Calculated properties

rock-salt ScS (Fm-3m), at 7.5 GPa | DFT-LDA | C44: 39.73 GPa | Voigt-Reuss-Hill Poisson ratio ν_VRH: 0.287 | longitudinal acoustic velocity (polycrystalline average): 7.833 km s⁻¹ | polycrystalline transverse sound velocity: 4.281 km s⁻¹ | θD from elastic constants: 567.1 K